Computed values

We ran GFN1-xTB (tight binding) on Ga2Al5P7 (Imm2, orthorhombic) and found that its atomic volume is 21.7 Å3/atom.

We ran HSE06 on InGa4As3Sb2 (R3m, rhombohedral) and found that its E_form is -0.32 eV per atom.

When NiAs-type NbS (P63/mmc) (-1.5% biaxial strain in the (10-10) plane) is calculated with r2SCAN, the DOS near E_F (about ±0.2 eV) is 0.615 states/eV per atom, the mean carrier speed at the Fermi energy is 5.539 10⁵ m/s, the E(ε) − E(0) is 6.332 meV per atom and the average in-plane normal stress (+ tensile, − compressive) is -4.795 GPa.

When InAl2AsSb2 (P3m1, trigonal) is calculated with BEEF-vdW, the lowest zone-centre optic mode frequency (negative when imaginary) is 36.93 cm-1.

When Al3BSbAs3 (Amm2) is calculated with r2SCAN (remark: doubtful), the average electron effective mass is 0.22 m₀.

When Pt2CuZn (P4/mmm) is calculated with LDA, the E_form is -0.41 eV per atom.

We ran EAM (force field) on MoNiAl2 (Fm-3m, cubic) (under biaxial strain of +1% in the (001) plane) and found that its atomic volume is 15.1 Å3/atom.

We ran PET-OMAD-S+D3(BJ) (machine-learned potential) on Ti2Sn3S7Se3 (P3m1, trigonal) (uniaxial strain ε = +1.5% along [11-20]) and found that its E(ε) − E(0) is 1.669 meV per atom and its stress along the uniaxial loading direction (positive for tension) is 1.707 GPa.

When K2CdTe2 (Ibam) is calculated with r2SCAN, the static ε_r is 8.7.

We ran WC on NiSiP (F-43m) (on the lattice of NiAlP) and found that its total magnetic moment per atom is 0.00 μB/atom.

When Al2B3N5 (I-4m2, tetragonal) (at a pressure of 4 GPa) is calculated with DD-PBE0, the calculated lowest direct band-gap energy E_dir is 5.165 eV.

We ran r2SCAN on K2TlTaSe4 (I-42m, tetragonal) (using the Rb2TlTaSe4 cell parameters) and found that its mean nearest-neighbour (NN) spacing is 2.764 Å and its mean distance d_avg of the 4 nearest atoms from the K site is 3.424 Å.

We ran PBEsol on Ba2SeS2 (C2/m) and found that its static ε_r is 19.9.

We ran PBEsol on Mg5Y (Cmmm) (+1.2% shear strain between [001] and [100]) and found that its lowest zone-centre optic mode frequency (negative when imaginary) is 140.2 cm-1.

We ran PBEsol+D3(BJ) on Ba2AgCu (R3m) (-3% biaxial strain in the (11-20) plane) and found that its calculated band gap is 0.00 eV.

When Ba3CaO4 (Pm-3m, cubic) is calculated with r2SCAN (remark: doubtful: two programs disagree under PBEsol), the E_mix (ref. BaO and CaO, both Fm-3m) is 128.6 meV per atom.

When Sr2BiF2 (I4/mmm) is calculated with SevenNet-0 (machine-learned potential), the B_0 is 41 GPa.

When MgCd2Zn2Se5 (Imm2, orthorhombic) is calculated with r2SCAN (remark: without LO-TO splitting), the highest phonon wavenumber at q = 0 (without LO–TO splitting) is 321 cm-1.

We ran HISS on SrRuNi (Imma, orthorhombic) and found that its DOS near E_F (about ±0.2 eV) is 0.556 states/eV per atom.

When Sb2Te3 (Fdd2) is calculated with PBEsol (remark: doubtful: it relaxed to a cell whose proportions differ from the given one's by over 8%), the lowest zone-centre optic mode frequency (negative when imaginary) is 39.77 cm-1.

We ran PBEsol on Cs2SICl3Br2 (Fmm2, orthorhombic) and found that its longitudinal wave speed c_L in a polycrystal is 2.249 km s⁻¹, its transverse elastic wave velocity in the polycrystal is 1.278 km s⁻¹ and its Θ_D (elastic) is 132.5 K.

We ran r²SCAN+rVV10 on BaSnO3 (C2/m, monoclinic) (remark: without LO-TO splitting) and found that its highest phonon wavenumber at q = 0 (without LO–TO splitting) is 697 cm-1. In experiments on BaSnO3 (cubic perovskite, Pm-3m), the highest zone-centre phonon is 723 cm⁻¹ (single crystal, LO3 mode, flux-grown, far-IR spectroscopy).

When PtPdSi4 (P4/mmm, tetragonal) (at a pressure of 15 GPa) is calculated with HISS, the DOS near E_F (about ±0.2 eV) is 0.141 states/eV per atom.

When BaPdPt2O6 (Cmmm, orthorhombic) is calculated with PBEsol, the atomic volume is 12.7 Å3/atom.

We ran vdW-DF2 on Cd5S2Se3 (R3m, rhombohedral) (under biaxial strain of -0.5% in the (0001) plane) (remark: doubtful: the gap is so narrow that the bands may be crossed or inverted) and found that its calculated band gap is 0.11 eV.

When Sr2Mg3Ga (R-3m, rhombohedral) is calculated with optB86b-vdW, the atomic volume is 28.1 Å3/atom.

When Mo2Al (Fmmm) is calculated with PET-MAD-S 1.6 (machine-learned potential), the shear modulus (VRH average) is 70.67 GPa, the E_Hill is 188.0 GPa, the ν_VRH is 0.330, the longitudinal wave speed c_L in a polycrystal is 5.933 km s⁻¹, the transverse elastic wave velocity in the polycrystal is 2.986 km s⁻¹ and the Θ_D (elastic) is 401.7 K.

When Ba2CN2Cl2 (C2/m, monoclinic) is calculated with N12, the lowest zone-centre optic mode frequency (negative when imaginary) is 66.37 cm-1, the mean electronic dielectric constant ε_∞ is 3.043 and the directionally averaged long-wavelength refractive index is 1.744.

We ran LDA on Ca4MgS5 (Immm, orthorhombic) and found that its E_form is -2.18 eV per atom.

When LiTlCl2 (Cmcm, orthorhombic) is calculated with r²SCAN+rVV10+SOC, the hole effective mass (harmonic mean over directions) is 1.098 m₀.

We ran PBEsol+D3(BJ) on SrSnHgO2Br2 (Cm) (on the lattice of SrSnHgO2Cl2) and found that its calculated lowest direct band-gap energy E_dir is 2.079 eV.

When Na4ZnAs2 (R-3m) (-2.4% biaxial strain in the (0001) plane) is calculated with WC, the lowest zone-centre optic mode frequency (negative when imaginary) is 36.69 cm-1.